DFT results

HSE06 hybrid DFT predicts that a Rh_Mg center in MgO (charge 0, spin 1/2, about D4h symmetry, nucleus: Mg with 6 O at 2.09 to 2.13 Å, 2.98 Å from the atom with the most spin, mean of 8 alike) has a ²⁵Mg NQCC of 1.82 MHz, an EFG asymmetry (Vxx − Vyy)/Vzz of 0.02 and a Voronoi spin population of the atom of -0.002 electrons.